Calculations on hexagonal Sc₃Sn₂Si₃ (P6̄2m) with PET-OMAD-S (machine-learned potential) (remark: doubtful: the cell and its end members may not have kept one structure) yield a Sc₃Si₅–Sc₃Sn₅ mixing energy (P6̄2m endmembers as reference) of 100.1 meV/atom.